Calculated properties

[HISS] beta-silicon nitride, C-for-Si substitution complexed with a missing N atom, N site, CN = 3 (Si), d_avg = 1.73 Å, M = 1 μB (q = +2), 0 μB (q = +1) (remark: one charge is never the lowest (negative U); such barriers missed their lab check, and real ones can be far lower): Marcus capture barrier (electron capture at charge +2) = 2.28 eV, classical capture barrier from the configuration-coordinate curves (hole capture at charge +1) = 0.09 eV, Marcus capture barrier (hole capture at charge +1) = 0.09 eV
[rev-vdW-DF2] yttrium adatom on free-standing single-layer 1T-PtSe2: most stable charge with Fermi level in mid gap = 0.00 e
[transition-state theory with Eckart tunneling on PBE0-D3(BJ)//ωB97X-D3(BJ)] gas-phase formation of GeH3Cl and SiH3Cl from GeH2Cl2 and SiH4 via ligand exchange (remark: not checked against measurements): log10 of the rate constant in cm³ molecule⁻¹ s⁻¹ (100 °C, high-pressure limit) = -33.8, log10 of the rate constant in cm³ molecule⁻¹ s⁻¹ (200 °C, high-pressure limit) = -29.3, log10 of the rate constant in cm³ molecule⁻¹ s⁻¹ (300 °C, high-pressure limit) = -26.4, log10 of the rate constant in cm³ molecule⁻¹ s⁻¹ (400 °C, high-pressure limit) = -24.3
[CCSD(T)//ωB97X-D3(BJ)] gas-phase dissociative ionization e⁻ + VCl3(NHMe) → VCl2(NHMe)⁺ + Cl + 2 e⁻ (remark: not checked against measurements; some of this molecule's thresholds have a large triples correction; spin-contaminated): thermochemical threshold energy at 0 K = 11.73 eV
[HSE06 on r²SCAN geometries] amorphous 1:2:1 indium-gallium-zinc oxide, O atom (bonded to 1 Ga and 3 Zn; 3.76 Å from the defect) at interstitial H (charge -1; as H on metal; nearest metals Ga at 1.6 Å, Zn at 2.1 Å, In at 2.8 Å, Zn at 3.0 Å and Zn at 3.2 Å) (remark: such values missed their lab check; a learned potential made the glass; usually not the lowest form at this charge): quadrupole coupling C_Q of ¹⁷O = 2.25 MHz
[r²SCAN+rVV10//rev-vdW-DF2] SiH2CH3 adsorbed on Si-terminated PtSi(011) (axes b < a < c) with 6.3 Cl per nm² adsorbed beforehand, simulation cell of 1.58 nm² in the surface plane (remark: the same calculation in rev-vdW-DF2 missed its lab check on clean surfaces; the surface itself rearranges): formation energy (against CH4(g), SiH4(g) and H2(g)) = -0.06 eV, change in adsorption energy from the clean surface (positive if weaker) = 0.85 eV
[RPBE//rev-vdW-DF2] the reaction Al(CH3)(Cp)* → Al(CH3)* + (Cp)* on Al-terminated Ni2Al3(10-11): activation barrier from the adsorbed reactant = 0.18 eV
[r2SCAN] amorphous In-Ga-Zn oxide (In:Ga:Zn = 2:3:1), O atom (bonded to 1 In and 2 Ga; 2.99 Å from the defect) at an O vacancy holding one H (charge +1; as H on metal; the missing O was bonded to 1 In and 2 Ga; nearest metals Ga at 1.6 Å, In at 2.5 Å, Ga at 2.8 Å, Ga at 2.8 Å and In at 3.2 Å) (remark: such values missed their lab check; a learned potential made the glass; includes a lasting rearrangement of the glass): quadrupole coupling C_Q of ¹⁷O = 4.73 MHz, field-gradient asymmetry η = 0.32
[HISS] H-decorated V_O near the interface between amorphous Al2O3 and the (-201) face of β-Ga2O3, distance from interface 1 into the amorphous Al2O3: 1.4 Å (remark: one site in one model; not checked against measurements): binding energy (positive if bound) relative to a free H atom (charge +1 before and after) = 3.97 eV, binding energy (positive if bound) relative to a free H atom (Fermi level at the CBM of β-Ga2O3) = 2.97 eV
[HSE06] α-molybdenum ditelluride, Ge-for-Mo substitution: highest stable charge = 1 e
[r2SCAN] RuO2 (space group P42/mnm), rutile-type structure, in tension along [001], other stresses relaxed (remark: past the first instability in r2SCAN): shortest Ru-O distance (among the unstrained crystal's neighbours, at the highest stress) = 1.86 Å, longest Ru-O distance (among the unstrained crystal's neighbours, at the highest stress) = 2.22 Å
[r2SCAN] beta-gallium oxide (space group C2/m), P-for-O substitution, 3-coordinate O site, mean O–Ga bond length 1.87 Å, spin-only moments 1 μB (charge +2) and 0 μB (charge +1), charge +2 in a higher-lying local minimum (remark: one charge is never the lowest (negative U); from an extrapolated curve; such barriers missed their lab check, and real ones can be far lower): Marcus capture barrier (electron capture at charge +2) = 0.85 eV